Crystal & Space group & System & Theory & Remark & Result \\
\hline
Sr$_2$ZrTiO$_6$ & Fm$\bar{3}$m & - & GLLB-SC & doubtful & harmonic mean of the directional hole effective masses 2.387 m_0 \\
ordered Sc$_{0.5}$Al$_{0.5}$N & R3m & - & PW91 & doubtful & harmonic mean of the directional hole effective masses 2.276 m_0 \\
Ti$_2$SiGeN$_4$O$_2$ & P1 & -0.5% biaxial strain in the (001) plane & r2SCAN+rVV10 & - & harmonic mean of the directional hole effective masses 1.855 m_0 \\
Sn6MgZnO8 & - & sheet, +4% biaxial strain in its plane & PBEsol & doubtful & harmonic mean of the directional hole effective masses 4.548 m_0 \\
MgZnO2 & R3m & - & r2SCAN & doubtful & harmonic mean of the directional hole effective masses 0.822 m_0 \\
orthorhombic lanthanum indium oxide & - & +1.5% uniaxial strain along [010] & PBE & - & harmonic mean of the directional hole effective masses 1.096 m_0; E(ε) − E(0) 1.020 meV per atom; uniaxial stress σ (positive in tension) 1.618 GPa \\
ordered Ge$_{0.125}$Si$_{0.875}$C & Cm & on the lattice of SnSi7C8 & r2SCAN & - & harmonic mean of the directional hole effective masses 0.657 m_0 \\
beta-Si3N4 & P63/m & - & RPBE & - & harmonic mean of the directional hole effective masses 1.051 m_0 \\
cubic perovskite barium zirconium oxide & - & - & PBEsol & doubtful & harmonic mean of the directional hole effective masses 1.169 m_0 \\
BaSrHfTiO$_6$ & Pmm2 & - & TASK & doubtful & harmonic mean of the directional hole effective masses 1.201 m_0 \\
ordered Ga$_{0.125}$Al$_{0.875}$P & R3m & - & PBEsol & - & harmonic mean of the directional hole effective masses 0.362 m_0 \\
palladium thiophosphate & P$\bar{3}$m1 & +3% uniaxial strain along [1-100] & GLLB-SC & - & harmonic mean of the directional hole effective masses 1.563 m_0 \\
PbSrHf$_2$O$_6$ & P4/mmm & - & PBE & doubtful & harmonic mean of the directional hole effective masses 1.487 m_0 \\
Sr$_2$HfTiO$_6$ & P4/mmm & - & SCAN & doubtful & harmonic mean of the directional hole effective masses 1.253 m_0 \\
zinc-blende AlP & F-43m & -1.6% biaxial strain in the (001) plane & PBE & - & harmonic mean of the directional hole effective masses 0.360 m_0; E(ε) − E(0) 4.467 meV per atom; mean biaxial stress (tension positive) -2.131 GPa \\
MgCdSn2O4 & Pm & - & PBE+D3(BJ) & - & harmonic mean of the directional hole effective masses 1.169 m_0 \\